{"formula": "Si surface vacancy on WSi₂(112) (C11b, Si-terminated)", "case": "top atoms rearranged into the most stable geometry found in the bulk-terminated surface cell", "xc": "r²SCAN", "remark": "not checked against measurements; may depend on the cell's size; this form of the face wouldn't be stable in equilibrium", "Vineyard hopping prefactor ν across [111̄] [THz]": 3.3, "magnitude of the imaginary mode frequency at the saddle point for the hop across [111̄] [THz]": 3.3}